| Formula | Symmetry | Case | Theory | Remark | Result |
|---|---|---|---|---|---|
| Sr3Ca5Te8 | R-3m | - | r²SCAN+rVV10 | - | vibrational free energy F_vib at T = 50 K 20 meV/atom; vibrational free energy F_vib at T = 100 K 14 meV/atom; vibrational free energy F_vib at T = 200 K -12 meV/atom; vibrational free energy F_vib at T = 298 K -51 meV/atom; vibrational free energy F_vib at T = 600 K -212 meV/atom; vibrational free energy F_vib at T = 1000 K -486 meV/atom |
| Ag2CdGeS4 | Pna2_1 | at a temperature of 300 K | r2SCAN | - | lattice heat conductivity 0.47 W/mK; monoisotopic lattice thermal conductivity 0.48 W/mK; phonon thermal conductivity κ_ph in grains of size 100 nm 0.39 W/mK; lattice thermal diffusivity α_L 0.29 mm²/s; constant-volume volumetric heat capacity ρc_v 1.65 MJ/(m³ K); C_v-weighted anharmonic phonon linewidth as % of frequency 5.5 |
| LaFeTeO6 | P-31c | at a temperature of 600 K | r²SCAN+U | - | 100 × F_cubic/F_harmonic at classical thermal displacements 20; % of heat-carrying phonon scattering from 4ph processes 9; percent of lattice heat conduction due to interband phonon tunneling 16 |
| spinel CdSc2Se4 | - | - | HSE06 | - | high-frequency dielectric constant 6.94; index of refraction (n) 2.63; birefringence 0.000; sub-bandgap reflectance 0.202; electronic dipole polarizability 28.1 Å³ per formula unit |
| Ge2Sb2Te5 | Cm | - | HSE06 + SOC | - | undoped Seebeck coefficient at room temperature -24 uV/K; undoped Seebeck coefficient at 600 K -36 uV/K; undoped Seebeck coefficient at 900 K -41 uV/K |
| C2HN3 | Cmc2_1 | - | r2SCAN | - | constant-volume specific heat (Cv, 298 K) 0.714 J/(g K) |
| α-RuP4 | P2_1/c | electron transport | r²SCAN + SOC | The undoped crystal's own electrons and holes change the coefficient by 10 μV/K or more up to 10¹⁹ per cm³ at 900 K, and the second set's often at heavier doping and lower temperature too. Those values hang on the gap, and on giving electrons and holes the same relaxation time. r2SCAN usually makes a gap too narrow. HSE06 gives these bands a gap of 1.49 eV | Seebeck coefficient α for a doping density of 1e+18/cm³ at room temperature -646 uV/K; Seebeck coefficient α for a doping density of 1e+19/cm³ at room temperature -448 uV/K; Seebeck coefficient α for a doping density of 1e+20/cm³ at room temperature -255 uV/K; Seebeck coefficient α for a doping density of 1e+21/cm³ at room temperature -99 uV/K |
| CsRbPtTe2 | Imm2 | - | r²SCAN+rVV10 | has imaginary modes; without LO-TO splitting | ω_max(Γ) 180 1/cm |